Relaxed structures from a DFT study of a neutral Ga atom on Si's site in clean Si(001)-2×1, strained by −3.0% in its plane

They can include metastable forms and reference structures, such as a clean host or a free molecule. Learned potentials proposed many of the starting structures, and made any amorphous part.

A slab (GaH32Si223, net moment 1 μB), relaxed in r2SCAN+rVV10 with the first 64 atoms held:
256
Lattice="14.9135 0 0 0 14.9135 0 0 0 32.5" pbc="T T F"
H 1.111 1.864 6
H 2.618 1.864 6
H 4.839 1.864 6
H 6.346 1.864 6
H 8.568 1.864 6
H 10.074 1.864 6
H 12.296 1.864 6
H 13.803 1.864 6
H 1.111 5.593 6
H 2.618 5.593 6
H 4.839 5.593 6
H 6.346 5.593 6
H 8.568 5.593 6
H 10.074 5.593 6
H 12.296 5.593 6
H 13.803 5.593 6
H 1.111 9.321 6
H 2.618 9.321 6
H 4.839 9.321 6
H 6.346 9.321 6
H 8.568 9.321 6
H 10.074 9.321 6
H 12.296 9.321 6
H 13.803 9.321 6
H 1.111 13.049 6
H 2.618 13.049 6
H 4.839 13.049 6
H 6.346 13.049 6
H 8.568 13.049 6
H 10.074 13.049 6
H 12.296 13.049 6
H 13.803 13.049 6
Si 0 1.864 6.993
Si 3.728 1.864 6.993
Si 7.457 1.864 6.993
Si 11.185 1.864 6.993
Si 0 5.593 6.993
Si 3.728 5.593 6.993
Si 7.457 5.593 6.993
Si 11.185 5.593 6.993
Si 0 9.321 6.993
Si 3.728 9.321 6.993
Si 7.457 9.321 6.993
Si 11.185 9.321 6.993
Si 0 13.049 6.993
Si 3.728 13.049 6.993
Si 7.457 13.049 6.993
Si 11.185 13.049 6.993
Si 0 0 8.38
Si 3.728 0 8.38
Si 7.457 0 8.38
Si 11.185 0 8.38
Si 0 3.728 8.38
Si 3.728 3.728 8.38
Si 7.457 3.728 8.38
Si 11.185 3.728 8.38
Si 0 7.457 8.38
Si 3.728 7.457 8.38
Si 7.457 7.457 8.38
Si 11.185 7.457 8.38
Si 0 11.185 8.38
Si 3.728 11.185 8.38
Si 7.457 11.185 8.38
Si 11.185 11.185 8.38
Si 1.864 0.002 9.766
Si 5.592 0.005 9.773
Si 1.865 3.733 9.767
Si 5.59 3.732 9.767
Si 9.327 3.718 9.756
Si 13.05 3.729 9.774
Si 1.864 7.458 9.767
Si 5.591 7.461 9.773
Si 9.322 7.453 9.766
Si 13.049 7.455 9.774
Si 1.864 11.186 9.766
Si 5.587 11.194 9.763
Si 9.324 11.182 9.76
Si 13.049 11.181 9.774
Si 9.321 14.909 9.766
Si 13.049 14.912 9.773
Si 9.326 5.575 11.141
Si 9.311 9.322 11.15
Si 1.866 1.867 11.152
Si 5.595 1.87 11.169
Si 9.322 1.861 11.155
Si 13.051 1.863 11.165
Si 1.872 5.596 11.156
Si 5.603 5.591 11.164
Si 13.051 5.592 11.168
Si 1.862 9.323 11.154
Si 5.587 9.338 11.155
Si 13.04 9.318 11.17
Si 9.319 13.043 11.156
Si 13.048 13.047 11.165
Si 1.863 13.051 11.152
Si 5.591 13.052 11.169
Si 0.01 1.864 12.549
Si 11.18 1.862 12.55
Si 7.48 5.587 12.52
Si 7.449 9.325 12.521
Si 0.006 13.049 12.549
Si 3.718 13.053 12.55
Si 3.722 1.872 12.55
Si 7.467 1.864 12.552
Si 0.012 5.594 12.55
Si 3.732 5.606 12.553
Si 11.177 5.593 12.551
Si 0.003 9.319 12.55
Si 3.719 9.323 12.55
Si 11.165 9.31 12.554
Si 7.462 13.048 12.552
Si 11.176 13.043 12.55
Si 0.018 0 13.94
Si 3.719 0.006 13.939
Si 7.475 -0.001 13.947
Si 0.013 3.729 13.939
Si 3.716 3.738 13.94
Si 7.473 3.739 13.934
Si 11.171 3.728 13.94
Si 0.018 7.457 13.942
Si 0.005 11.184 13.939
Si 3.707 11.188 13.941
Si 7.459 11.172 13.935
Si 11.162 11.177 13.94
Si 11.177 14.91 13.939
Si 3.719 7.466 13.953
Ga 7.481 7.454 13.96
Si 11.173 7.45 13.954
Si 5.596 0.006 15.305
Si 5.596 3.747 15.301
Si 13.049 3.727 15.305
Si 5.581 7.476 15.328
Si 13.057 7.453 15.304
Si 5.585 11.182 15.304
Si 13.04 11.181 15.304
Si 13.055 14.912 15.305
Si 1.87 0.003 15.357
Si 1.863 3.733 15.356
Si 9.319 3.732 15.357
Si 9.346 7.44 15.39
Si 1.866 7.462 15.358
Si 1.855 11.188 15.357
Si 9.308 11.168 15.354
Si 9.329 14.908 15.358
Si 5.596 1.877 16.682
Si 13.052 1.863 16.685
Si 5.587 5.608 16.693
Si 13.053 5.591 16.687
Si 5.567 9.326 16.705
Si 13.043 9.317 16.686
Si 13.048 13.046 16.684
Si 5.589 13.051 16.685
Si 1.866 1.869 16.757
Si 9.325 1.864 16.757
Si 1.87 5.597 16.758
Si 9.348 5.586 16.78
Si 1.86 9.325 16.761
Si 9.329 9.309 16.77
Si 9.32 13.038 16.754
Si 1.862 13.052 16.757
Si 3.768 1.873 18.11
Si 7.423 1.865 18.108
Si 11.226 1.863 18.113
Si 14.879 1.863 18.112
Si 3.766 5.589 18.123
Si 7.426 5.597 18.107
Si 11.238 5.572 18.132
Si 14.882 5.595 18.113
Si 3.751 9.341 18.132
Si 7.416 9.319 18.108
Si 11.223 9.326 18.125
Si 14.872 9.321 18.113
Si 11.221 13.04 18.111
Si 3.762 13.051 18.112
Si 7.419 13.051 18.108
Si 14.875 13.053 18.112
Si 3.762 0.005 19.495
Si 7.376 0.001 19.504
Si 14.832 0.001 19.507
Si 3.809 3.728 19.515
Si 7.428 3.732 19.497
Si 11.281 3.715 19.523
Si 14.883 3.729 19.499
Si 3.76 7.461 19.501
Si 7.376 7.457 19.506
Si 11.223 7.452 19.501
Si 14.832 7.458 19.507
Si 3.799 11.199 19.522
Si 7.42 11.184 19.497
Si 11.271 11.186 19.517
Si 14.876 11.188 19.499
Si 11.221 14.908 19.496
Si 1.842 0.005 20.78
Si 1.886 3.73 20.787
Si 9.348 3.725 20.781
Si 1.839 7.461 20.784
Si 9.299 7.453 20.779
Si 1.877 11.196 20.79
Si 9.341 11.184 20.78
Si 9.299 14.91 20.777
Si 5.559 0.002 20.995
Si 5.631 3.73 20.998
Si 13.094 3.721 21.01
Si 5.559 7.459 20.998
Si 13.018 7.455 21.003
Si 5.626 11.19 20.999
Si 13.086 11.188 21.007
Si 13.017 14.912 20.999
Si 9.322 1.86 22.148
Si 9.32 9.318 22.147
Si 9.319 13.048 22.15
Si 1.863 1.865 22.154
Si 1.864 5.597 22.152
Si 9.323 5.59 22.151
Si 1.861 9.326 22.152
Si 1.859 13.059 22.157
Si 5.595 1.865 22.423
Si 13.056 1.858 22.433
Si 5.594 5.595 22.424
Si 13.053 5.591 22.429
Si 5.592 9.323 22.423
Si 13.051 9.32 22.427
Si 5.593 13.053 22.425
Si 13.052 13.052 22.431
Si 0.097 1.741 23.723
Si 7.553 1.747 23.709
Si 3.638 1.985 23.711
Si 11.093 1.98 23.711
Si 3.638 5.477 23.713
Si 11.094 5.473 23.715
Si 0.095 5.711 23.718
Si 7.55 5.714 23.714
Si 0.093 9.202 23.718
Si 7.55 9.205 23.709
Si 3.635 9.443 23.71
Si 11.091 9.438 23.71
Si 3.636 12.935 23.713
Si 11.091 12.93 23.712
Si 0.093 13.172 23.724
Si 7.549 13.172 23.714
Si 2.738 0.003 24.462
Si 10.189 -0.001 24.458
Si 0.997 3.727 24.462
Si 8.451 3.731 24.456
Si 2.737 7.459 24.458
Si 10.191 7.455 24.458
Si 0.993 11.186 24.462
Si 8.449 11.188 24.456
Si 3.198 3.73 25.248
Si 10.65 3.725 25.247
Si 7.991 7.46 25.249
Si 3.195 11.187 25.248
Si 10.649 11.184 25.246
Si 0.541 0.001 25.263
Si 7.99 0.004 25.251
Si 0.539 7.457 25.253

A slab (GaH32Si223, net moment 1 μB), relaxed in r2SCAN+rVV10 with the first 64 atoms held:
256
Lattice="14.9135 0 0 0 14.9135 0 0 0 32.5" pbc="T T F"
H 1.111 1.864 6
H 2.618 1.864 6
H 4.839 1.864 6
H 6.346 1.864 6
H 8.568 1.864 6
H 10.074 1.864 6
H 12.296 1.864 6
H 13.803 1.864 6
H 1.111 5.593 6
H 2.618 5.593 6
H 4.839 5.593 6
H 6.346 5.593 6
H 8.568 5.593 6
H 10.074 5.593 6
H 12.296 5.593 6
H 13.803 5.593 6
H 1.111 9.321 6
H 2.618 9.321 6
H 4.839 9.321 6
H 6.346 9.321 6
H 8.568 9.321 6
H 10.074 9.321 6
H 12.296 9.321 6
H 13.803 9.321 6
H 1.111 13.049 6
H 2.618 13.049 6
H 4.839 13.049 6
H 6.346 13.049 6
H 8.568 13.049 6
H 10.074 13.049 6
H 12.296 13.049 6
H 13.803 13.049 6
Si 0 1.864 6.993
Si 3.728 1.864 6.993
Si 7.457 1.864 6.993
Si 11.185 1.864 6.993
Si 0 5.593 6.993
Si 3.728 5.593 6.993
Si 7.457 5.593 6.993
Si 11.185 5.593 6.993
Si 0 9.321 6.993
Si 3.728 9.321 6.993
Si 7.457 9.321 6.993
Si 11.185 9.321 6.993
Si 0 13.049 6.993
Si 3.728 13.049 6.993
Si 7.457 13.049 6.993
Si 11.185 13.049 6.993
Si 0 0 8.38
Si 3.728 0 8.38
Si 7.457 0 8.38
Si 11.185 0 8.38
Si 0 3.728 8.38
Si 3.728 3.728 8.38
Si 7.457 3.728 8.38
Si 11.185 3.728 8.38
Si 0 7.457 8.38
Si 3.728 7.457 8.38
Si 7.457 7.457 8.38
Si 11.185 7.457 8.38
Si 0 11.185 8.38
Si 3.728 11.185 8.38
Si 7.457 11.185 8.38
Si 11.185 11.185 8.38
Si 1.865 0 9.764
Si 5.593 -0.001 9.771
Si 9.321 0 9.764
Si 13.049 -0.001 9.771
Si 1.864 3.73 9.764
Si 5.593 3.729 9.771
Si 9.321 3.729 9.764
Si 13.049 3.728 9.771
Si 1.864 7.456 9.765
Si 5.593 7.456 9.772
Si 9.321 7.457 9.764
Si 13.049 7.456 9.772
Si 1.864 11.188 9.767
Si 5.593 11.185 9.771
Si 9.321 11.185 9.765
Si 13.049 11.184 9.771
Si 1.865 1.865 11.147
Si 9.321 1.865 11.148
Si 9.32 5.592 11.15
Si 1.864 9.321 11.149
Si 9.321 9.321 11.149
Si 9.32 13.05 11.15
Si 5.594 1.864 11.161
Si 13.047 1.864 11.161
Si 1.864 5.593 11.153
Si 5.593 5.592 11.164
Si 13.048 5.591 11.164
Si 5.594 9.32 11.162
Si 13.048 9.32 11.162
Si 5.594 13.049 11.163
Si 13.048 13.048 11.163
Si 1.864 13.053 11.155
Si 0.008 1.865 12.539
Si 3.722 1.865 12.541
Si 7.465 1.865 12.544
Si 11.176 1.867 12.544
Si 0.005 5.59 12.548
Si 3.722 5.591 12.547
Si 7.465 5.591 12.547
Si 11.176 5.592 12.546
Si 0.007 9.319 12.543
Si 3.722 9.319 12.543
Si 7.465 9.319 12.546
Si 11.177 9.321 12.545
Si 3.725 13.05 12.549
Si 7.465 13.05 12.547
Si 0.003 13.052 12.548
Si 11.176 13.052 12.546
Si 3.717 0.005 13.934
Si 7.467 0.003 13.935
Si 11.164 0.004 13.935
Si 14.912 0.008 13.935
Si 0.016 3.722 13.934
Si 3.722 3.725 13.935
Si 7.475 3.726 13.937
Si 11.173 3.729 13.936
Si 0.005 7.456 13.935
Si 3.714 7.456 13.935
Si 7.466 7.455 13.935
Si 11.165 7.457 13.935
Si 0.021 11.183 13.932
Si 3.724 11.181 13.934
Si 7.477 11.184 13.935
Si 11.176 11.187 13.933
Si 5.594 0.01 15.303
Si 13.034 0.025 15.306
Si 1.869 3.716 15.346
Si 5.599 3.724 15.301
Si 13.052 3.728 15.299
Si 1.858 7.449 15.344
Si 5.59 7.455 15.301
Si 13.04 7.462 15.301
Si 1.873 11.176 15.347
Si 5.602 11.179 15.3
Si 13.057 11.194 15.291
Si 1.857 14.906 15.334
Si 9.315 0.007 15.353
Si 9.325 3.728 15.355
Si 9.315 7.455 15.353
Si 9.328 11.185 15.351
Si 1.858 1.845 16.738
Si 5.603 1.87 16.696
Si 13.016 1.885 16.707
Si 1.864 5.582 16.739
Si 5.593 5.588 16.678
Si 13.049 5.592 16.674
Si 1.87 9.309 16.746
Si 5.605 9.316 16.685
Si 13.047 9.333 16.673
Si 1.869 13.046 16.735
Si 5.593 13.051 16.668
Si 9.323 13.053 16.745
Si 13.059 13.064 16.664
Si 9.317 1.868 16.762
Si 9.317 5.592 16.755
Si 9.323 9.32 16.751
Si 3.756 1.827 18.093
Si 7.432 1.879 18.135
Si 14.87 1.856 18.092
Si 3.759 5.567 18.095
Si 7.416 5.586 18.11
Si 11.223 5.595 18.101
Si 14.881 5.586 18.094
Si 3.772 9.29 18.1
Si 7.433 9.311 18.118
Si 11.223 9.34 18.105
Si 14.878 9.322 18.092
Si 3.765 13.035 18.092
Si 7.418 13.05 18.093
Si 11.233 13.079 18.082
Si 14.887 13.055 18.089
Si 11.186 1.907 18.158
Si 11.261 0.009 19.503
Si 3.738 3.689 19.468
Si 7.377 3.749 19.538
Si 14.823 3.717 19.476
Si 3.823 7.421 19.492
Si 7.44 7.441 19.508
Si 11.288 7.463 19.476
Si 14.891 7.455 19.475
Si 3.765 11.165 19.469
Si 7.381 11.192 19.488
Si 11.229 11.226 19.471
Si 14.85 11.191 19.474
Si 3.813 14.884 19.5
Si 7.422 14.905 19.494
Si 14.879 14.911 19.487
Si 11.147 3.79 19.565
Si 9.31 11.289 20.75
Si 9.339 0.044 20.778
Si 1.824 3.708 20.759
Si 1.895 7.454 20.759
Si 9.387 7.485 20.763
Si 1.852 11.174 20.757
Si 1.887 14.91 20.77
Si 9.235 3.902 20.918
Si 5.52 3.672 20.97
Si 13.015 3.714 20.968
Si 5.631 7.391 20.994
Si 13.095 7.448 20.974
Si 5.557 11.152 20.966
Si 13.035 11.206 20.956
Si 5.629 14.87 20.998
Si 13.082 14.91 20.989
Si 9.334 9.395 22.036
Si 1.865 1.857 22.149
Si 9.316 1.929 22.117
Si 1.84 5.581 22.108
Si 1.885 9.315 22.136
Si 1.867 13.038 22.122
Si 9.311 13.111 22.198
Si 5.595 1.818 22.419
Si 13.049 1.863 22.407
Si 5.559 5.504 22.401
Si 13.104 5.569 22.387
Si 9.294 5.815 22.372
Si 5.588 9.278 22.373
Si 13.107 9.336 22.358
Si 5.601 12.992 22.417
Si 13.053 13.044 22.416
Si 3.598 5.665 23.649
Si 7.592 9.278 23.557
Si 11.128 9.326 23.575
Si 3.642 1.707 23.716
Si 7.584 1.783 23.667
Si 11.079 1.762 23.666
Si 0.086 1.978 23.708
Si 0.11 5.458 23.696
Si 11.214 5.61 23.738
Si 3.659 9.163 23.703
Si 0.113 9.442 23.695
Si 0.104 12.922 23.688
Si 3.632 13.124 23.684
Si 11.113 13.196 23.741
Si 7.514 12.747 23.771
Ga 7.256 5.135 24.034
Si 8.249 7.199 24.346
Si 2.722 3.688 24.441
Si 1.001 7.448 24.428
Si 2.741 11.14 24.441
Si 10.158 11.224 24.439
Si 8.48 14.709 24.409
Si 0.994 14.907 24.443
Si 10.154 3.698 24.484
Si 10.504 7.492 24.857
Si 10.658 0.033 25.249
Si 0.528 3.719 25.245
Si 3.199 7.402 25.211
Si 7.973 10.948 25.219
Si 0.542 11.181 25.237
Si 3.192 14.866 25.231
Si 8.044 3.367 25.383

A slab (GaH32Si223, net moment 1 μB), relaxed in r2SCAN+rVV10 with the first 64 atoms held:
256
Lattice="14.9135 0 0 0 14.9135 0 0 0 32.5" pbc="T T F"
H 1.111 1.864 6
H 2.618 1.864 6
H 4.839 1.864 6
H 6.346 1.864 6
H 8.568 1.864 6
H 10.074 1.864 6
H 12.296 1.864 6
H 13.803 1.864 6
H 1.111 5.593 6
H 2.618 5.593 6
H 4.839 5.593 6
H 6.346 5.593 6
H 8.568 5.593 6
H 10.074 5.593 6
H 12.296 5.593 6
H 13.803 5.593 6
H 1.111 9.321 6
H 2.618 9.321 6
H 4.839 9.321 6
H 6.346 9.321 6
H 8.568 9.321 6
H 10.074 9.321 6
H 12.296 9.321 6
H 13.803 9.321 6
H 1.111 13.049 6
H 2.618 13.049 6
H 4.839 13.049 6
H 6.346 13.049 6
H 8.568 13.049 6
H 10.074 13.049 6
H 12.296 13.049 6
H 13.803 13.049 6
Si 0 1.864 6.993
Si 3.728 1.864 6.993
Si 7.457 1.864 6.993
Si 11.185 1.864 6.993
Si 0 5.593 6.993
Si 3.728 5.593 6.993
Si 7.457 5.593 6.993
Si 11.185 5.593 6.993
Si 0 9.321 6.993
Si 3.728 9.321 6.993
Si 7.457 9.321 6.993
Si 11.185 9.321 6.993
Si 0 13.049 6.993
Si 3.728 13.049 6.993
Si 7.457 13.049 6.993
Si 11.185 13.049 6.993
Si 0 0 8.38
Si 3.728 0 8.38
Si 7.457 0 8.38
Si 11.185 0 8.38
Si 0 3.728 8.38
Si 3.728 3.728 8.38
Si 7.457 3.728 8.38
Si 11.185 3.728 8.38
Si 0 7.457 8.38
Si 3.728 7.457 8.38
Si 7.457 7.457 8.38
Si 11.185 7.457 8.38
Si 0 11.185 8.38
Si 3.728 11.185 8.38
Si 7.457 11.185 8.38
Si 11.185 11.185 8.38
Si 1.864 -0.001 9.764
Si 5.593 0 9.771
Si 9.321 -0.001 9.765
Si 13.05 0 9.771
Si 1.864 3.729 9.764
Si 5.592 3.729 9.771
Si 9.321 3.728 9.764
Si 13.049 3.728 9.771
Si 1.864 7.457 9.764
Si 5.593 7.456 9.771
Si 9.321 7.456 9.764
Si 13.05 7.457 9.771
Si 1.864 11.186 9.765
Si 5.592 11.185 9.771
Si 9.321 11.186 9.765
Si 13.049 11.185 9.771
Si 1.864 1.864 11.149
Si 9.322 1.864 11.149
Si 1.863 9.321 11.149
Si 9.321 9.321 11.149
Si 5.593 1.864 11.163
Si 13.049 1.864 11.162
Si 1.864 5.593 11.151
Si 5.593 5.593 11.164
Si 9.322 5.592 11.151
Si 13.049 5.593 11.163
Si 5.592 9.321 11.163
Si 13.049 9.321 11.162
Si 1.863 13.05 11.152
Si 5.593 13.049 11.164
Si 9.322 13.049 11.153
Si 13.049 13.049 11.161
Si 0.008 1.865 12.544
Si 3.72 1.865 12.544
Si 7.465 1.864 12.543
Si 11.178 1.864 12.545
Si 0.007 5.592 12.546
Si 3.72 5.594 12.546
Si 7.465 5.591 12.546
Si 11.179 5.593 12.546
Si 0.007 9.321 12.545
Si 3.72 9.321 12.543
Si 7.465 9.32 12.544
Si 11.177 9.321 12.544
Si 0.005 13.049 12.546
Si 7.464 13.048 12.547
Si 11.181 13.049 12.546
Si 3.721 13.051 12.547
Si 0.007 0.001 13.934
Si 3.711 0.003 13.938
Si 7.466 0.001 13.936
Si 11.17 0.001 13.935
Si 0.016 3.727 13.935
Si 3.718 3.728 13.935
Si 7.475 3.726 13.937
Si 11.177 3.728 13.935
Si 0.008 7.457 13.935
Si 3.71 7.459 13.937
Si 7.467 7.457 13.935
Si 11.17 7.458 13.935
Si 0.015 11.185 13.935
Si 3.719 11.184 13.936
Si 7.474 11.182 13.938
Si 11.179 11.184 13.934
Si 1.857 0 15.348
Si 5.589 0.005 15.3
Si 13.045 0.007 15.302
Si 1.867 3.729 15.349
Si 5.596 3.726 15.297
Si 9.328 3.727 15.35
Si 13.054 3.727 15.301
Si 1.857 7.459 15.35
Si 5.589 7.458 15.297
Si 9.318 7.457 15.349
Si 13.045 7.458 15.301
Si 1.868 11.188 15.348
Si 5.596 11.181 15.301
Si 9.328 11.185 15.348
Si 13.054 11.178 15.303
Si 9.317 14.912 15.348
Si 1.858 1.864 16.748
Si 5.592 1.868 16.691
Si 9.325 1.861 16.749
Si 13.047 1.869 16.691
Si 1.863 5.594 16.749
Si 5.593 5.592 16.679
Si 9.322 5.592 16.748
Si 13.049 5.592 16.678
Si 1.861 9.325 16.749
Si 5.594 9.317 16.691
Si 9.328 9.322 16.748
Si 13.053 9.315 16.691
Si 5.593 13.049 16.679
Si 9.318 13.049 16.75
Si 13.049 13.049 16.669
Si 1.868 13.051 16.75
Si 3.753 1.862 18.103
Si 7.43 1.87 18.105
Si 11.216 1.866 18.117
Si 14.878 1.875 18.114
Si 3.763 5.593 18.099
Si 7.422 5.593 18.099
Si 11.221 5.591 18.102
Si 14.877 5.595 18.102
Si 3.755 9.316 18.104
Si 7.432 9.324 18.103
Si 11.221 9.31 18.113
Si 14.884 9.318 18.118
Si 7.416 13.048 18.105
Si 14.876 13.047 18.093
Si 3.769 13.052 18.105
Si 11.222 13.052 18.093
Si 3.806 0.001 19.508
Si 7.417 0.002 19.496
Si 3.757 3.729 19.495
Si 7.375 3.734 19.505
Si 11.203 3.737 19.504
Si 14.835 3.743 19.506
Si 11.263 7.443 19.506
Si 14.896 7.447 19.504
Si 3.809 7.452 19.505
Si 7.428 7.457 19.495
Si 3.769 11.184 19.495
Si 7.38 11.186 19.508
Si 11.223 11.19 19.479
Si 14.839 11.194 19.495
Si 11.26 14.906 19.495
Si 14.876 14.908 19.48
Si 1.841 3.752 20.788
Si 9.285 3.759 20.8
Si 1.9 7.422 20.802
Si 9.343 7.432 20.788
Si 1.847 11.188 20.772
Si 9.309 11.192 20.768
Si 1.876 14.903 20.77
Si 9.338 14.909 20.773
Si 5.622 0.013 21
Si 5.557 3.745 20.966
Si 13.012 3.735 20.988
Si 5.628 7.444 20.966
Si 13.086 7.45 20.987
Si 5.563 11.176 20.999
Si 13.019 11.194 20.978
Si 13.08 14.906 20.978
Si 1.853 1.863 22.113
Si 9.314 1.867 22.126
Si 1.87 9.315 22.123
Si 9.33 9.32 22.114
Si 1.868 5.578 22.228
Si 9.316 5.604 22.224
Si 1.865 13.046 22.156
Si 9.322 13.049 22.154
Si 5.587 1.896 22.43
Si 13.046 1.858 22.389
Si 13.049 5.593 22.425
Si 5.598 9.294 22.431
Si 13.052 9.328 22.388
Si 13.05 13.05 22.417
Si 5.593 13.051 22.433
Ga 5.592 5.595 22.521
Si 3.6 1.826 23.675
Si 11.089 1.779 23.665
Si 0.086 1.951 23.672
Si 7.561 1.964 23.702
Si 0.057 5.431 23.743
Si 11.126 5.754 23.741
Si 3.621 9.23 23.698
Si 11.099 9.235 23.672
Si 0.096 9.407 23.664
Si 7.583 9.367 23.679
Si 0.087 12.899 23.717
Si 7.548 12.889 23.719
Si 3.639 13.216 23.723
Si 11.099 13.2 23.716
Si 7.561 5.433 23.829
Si 3.626 5.763 23.834
Si 2.723 11.226 24.436
Si 10.193 11.211 24.441
Si 0.991 14.888 24.442
Si 8.461 14.881 24.435
Si 2.662 3.792 24.491
Si 10.231 3.762 24.472
Si 0.951 7.424 24.472
Si 8.523 7.403 24.494
Si 10.655 0.045 25.23
Si 3.187 0.069 25.23
Si 0.528 11.14 25.231
Si 7.997 11.125 25.233
Si 0.46 3.667 25.263
Si 8.062 3.658 25.302
Si 3.119 7.538 25.302
Si 10.726 7.519 25.261
